| crystal | case | theory | remark | Ga 2p core-level binding energy shift relative to the Ga average in the defect-free film [eV] |
|---|---|---|---|---|
| low-density amorphous InGaZnO4 (5.24 g/cm³) | Ga atom (neighbours O at 1.83, 1.84 and 1.87 Å; H at 1.65 Å; nearest metal Zn at 3.10 Å; 1.65 Å from the defect) at an O vacancy holding one H (charge +1; as H on metal; the missing O was bonded to 1 Ga and 2 Zn; nearest metals Ga at 1.9 Å, Zn at 2.1 Å, Zn at 2.2 Å, Zn at 3.0 Å and Ga at 3.0 Å) | LAK ΔSCF on r2SCAN geometries | not checked against measurements; a learned potential made the glass; includes a lasting rearrangement of the glass; without the cell's charged background, about 0.2 eV higher per unit of positive charge | 0.39 |
| amorphous Ga2O3 | Ga atom (with a share of the trapped electrons; neighbours O at 1.89, 1.98, 2.03 and 2.04 Å; nearest metal Ga at 2.45 Å; 1.5 Å from the defect) at an O vacancy (charge 0; the missing O was bonded to 3 Ga; nearest metals Ga at 1.4 Å, Ga at 1.5 Å, Ga at 2.3 Å, Ga at 3.2 Å and Ga at 3.6 Å) | r2SCAN ΔSCF | not checked against measurements; a learned potential made the glass | -0.92 |
| amorphous GaZnO_x (Ga/Zn = 2/1) | Ga atom (neighbours O at 1.81, 1.86, 1.91 and 1.92 Å; nearest metal Ga at 2.78 Å; 2.18 Å from the defect) at an O vacancy (charge +2; the missing O was bonded to 3 Ga; nearest metals Ga at 2.2 Å, Ga at 2.2 Å, Ga at 2.8 Å, Ga at 3.3 Å and Zn at 3.4 Å) | HSE06 ΔSCF on r2SCAN geometries | not checked against measurements; a learned potential made the glass; includes a lasting rearrangement of the glass; without the cell's charged background, about 0.2 eV higher per unit of positive charge | 0.75 |
| amorphous In-Ga-Zn oxide (In:Ga:Zn = 1:3:2) | Ga atom (neighbours O at 1.81, 1.84, 1.84 and 1.88 Å; nearest metal Zn at 3.08 Å), defect-free, quenched sample 7 | r2SCAN ΔSCF | not checked against measurements; a learned potential made the glass | 0.08 |
| amorphous In-Ga oxide (In:Ga = 3:1) | Ga atom (neighbours O at 1.86, 1.89 and 1.89 Å; H at 1.53 Å; nearest metal In at 3.00 Å; 1.53 Å from the defect) at an O vacancy holding two H (charge 0; as two H on metals; the missing O was bonded to 1 In and 2 Ga; nearest metals Ga at 1.8 Å, In at 2.2 Å, Ga at 2.5 Å, Ga at 2.9 Å and Ga at 3.5 Å) | r2SCAN ΔSCF | not checked against measurements; a learned potential made the glass | -0.73 |
| In-Ga-Zn oxide (amorphous, 3:1:1 metal atomic ratio) | Ga atom (with a share of the trapped electrons; neighbours O at 1.92, 1.93 and 1.99 Å; nearest metal In at 2.96 Å; 1.58 Å from the defect) at an O vacancy (charge 0; the missing O was bonded to 2 In and 1 Ga; nearest metals Ga at 1.6 Å, In at 1.9 Å, In at 2.6 Å, In at 3.5 Å and In at 3.7 Å) | LAK ΔSCF on r2SCAN geometries | not checked against measurements; a learned potential made the glass; it may ionize in a larger cell | -0.48 |